First-principles data

- a-Si₂N₂O, reaction Si-N + H2S → Si-SH + H-N of one molecule with one Si-N bond, one site chosen for a low TS energy: bond length 1.72 Å, Si under attack bound to 1 O and 3 N, departing N bound to 3 Si at 87° and 122° from the bond: PBE0-D3(BJ) on r2SCAN+rVV10 geometries (remark: not checked against measurements; a learned potential made the glass) energy of the unreacted molecule adjacent to the bond vs. the isolated molecule and guest-free glass 0.11 eV
- a-GeSe₂, reaction Ge-Se + H2S → Ge-SH + H-Se of one molecule with one Ge-Se bond, at one 2.39 Å bond picked as typical, with the attacked Ge bonded to 4 Se, and the leaving Se to 1 Se and 1 Ge at an angle of 102° to the bond: PBE0-D3(BJ) on r2SCAN+rVV10 geometries (remark: not checked against measurements; a learned potential made the glass; includes a lasting rearrangement of the glass) energy of the unreacted molecule adjacent to the bond vs. the isolated molecule and guest-free glass 0.63 eV